Calculated properties

Calculations on gaseous Al(NEt2)3 (name: tris(diethylamido)aluminium) with B2GP-PLYP-D3(BJ)//ωB97X-D3(BJ) yield a vertical ionization energy of 7.60 eV.
Calculations on gaseous SnH3(OiPr) (name: trihydrido(isopropoxo)tin) with CCSD(T)//ωB97X-D3(BJ) (remark: not checked against measurements) yield a vertical ionization energy of 9.66 eV, an adiabatic IP of 9.07 eV, an electron affinity E(optimized neutral) − E(optimized anion) of 0.00 eV and a vertical detachment energy (VDE) of the anion of 1.58 eV.
Calculations on gaseous RhCp(CO)(PMe3) (name: carbonyl(cyclopentadienyl)(trimethylphosphine)rhodium) with r2SCAN-D4//ωB97X-D3(BJ) (remark: not checked against measurements) yield a vertical ionization energy of 6.57 eV and an adiabatic IP of 6.31 eV.
With r2SCAN-D4//ωB97X-D3(BJ), we obtain for gaseous RuF(CO)2 (name: dicarbonylfluororuthenium) (remark: not checked against measurements) a vertical ionization energy of 9.85 eV, an electron affinity at the fixed neutral geometry of 2.30 eV, an electron affinity E(optimized neutral) − E(optimized anion) of 2.54 eV and a vertical detachment energy (VDE) of the anion of 2.66 eV.
Calculations on gaseous SiCl3(NSi2H6) (name: trichloro(disilylamino)silane) with PBE0-D3(BJ)//ωB97X-D3(BJ) (remark: not checked against measurements) yield a vertical ionization energy of 9.90 eV, an adiabatic IP of 9.36 eV, an electron affinity E(optimized neutral) − E(optimized anion) of 0.63 eV and a vertical detachment energy (VDE) of the anion of 2.90 eV.
Calculations on gaseous Ge(OAc)2 (name: bis(acetato)germanium) with ωB97M-V//ωB97X-D3(BJ) (remark: not checked against measurements) yield a vertical ionization energy of 9.43 eV, an adiabatic IP of 8.69 eV, an adiabatic electron affinity (rearranged anion) of 0.62 eV and a vertical electron detachment energy of the rearranged anion of 1.84 eV.
With PBE0-D3(BJ)//ωB97X-D3(BJ), we obtain for gaseous SiF3(Me-amd) (name: (N,N'-dimethylacetamidinato)trifluorosilane) (remark: not checked against measurements) a vertical ionization energy of 8.74 eV and an adiabatic IP of 8.36 eV.
Calculations on gaseous NbCl4(NCO) (name: tetrachloro(isocyanato)niobium) with r2SCAN-D4//ωB97X-D3(BJ) (remark: not checked against measurements) yield a vertical ionization energy of 10.39 eV, an adiabatic IP of 9.90 eV, an electron affinity at the fixed neutral geometry of 2.51 eV, an electron affinity E(optimized neutral) − E(optimized anion) of 2.91 eV and a vertical detachment energy (VDE) of the anion of 3.09 eV.
With CCSD(T)//ωB97X-D3(BJ), we obtain for gaseous FeOF (name: fluorooxoiron) (remark: not checked against measurements; a ground state's spin is unsure) a vertical ionization energy of 11.28 eV, an electron affinity at the fixed neutral geometry of 2.15 eV and an electron affinity E(optimized neutral) − E(optimized anion) of 2.20 eV.
With B2GP-PLYP-D3(BJ)//ωB97X-D3(BJ), we obtain for gaseous [LiF]2 (name: lithium fluoride dimer) (remark: not checked against measurements) a vertical ionization energy of 12.26 eV and an adiabatic IP of 10.58 eV.
Calculations on gaseous H2NO (name: aminoxyl radical) with PBE0-D3(BJ)//ωB97X-D3(BJ) (remark: not checked against measurements) yield a vertical ionization energy of 9.84 eV, an adiabatic IP of 9.36 eV, an electron affinity E(optimized neutral) − E(optimized anion) of -0.10 eV and a vertical detachment energy (VDE) of the anion of 0.53 eV.
Calculations on gaseous PHCl (name: chlorohydridophosphorus) with CCSD(T)//ωB97X-D3(BJ) (remark: not checked against measurements) yield a vertical ionization energy of 9.16 eV, an adiabatic IP of 9.05 eV, an electron affinity at the fixed neutral geometry of 1.29 eV, an electron affinity E(optimized neutral) − E(optimized anion) of 1.46 eV and a vertical detachment energy (VDE) of the anion of 1.57 eV.
Calculations on gaseous AlMe2(OiPr) (name: isopropoxodimethylaluminium (DMAI)) with r2SCAN-D4//ωB97X-D3(BJ) (remark: not checked against measurements) yield a vertical ionization energy of 9.03 eV and an adiabatic IP of 8.63 eV.
With r2SCAN-D4//ωB97X-D3(BJ), we obtain for gaseous S(NH2)2 (name: diamidosulfur) (remark: not checked against measurements) a vertical ionization energy of 8.93 eV and an adiabatic IP of 7.86 eV.
With ωB97M-V//ωB97X-D3(BJ), we obtain for gaseous GeCl2I2 (name: dichlorodiiodogermane) a vertical ionization energy of 9.90 eV.
With PBE0-D3(BJ)//ωB97X-D3(BJ), we obtain for gaseous Zn(OSiMe3)2 (name: bis(trimethylsiloxo)zinc) (remark: not checked against measurements) a vertical ionization energy of 9.07 eV, an adiabatic IP of 8.82 eV, an electron affinity E(optimized neutral) − E(optimized anion) of 0.74 eV and a vertical detachment energy (VDE) of the anion of 2.29 eV.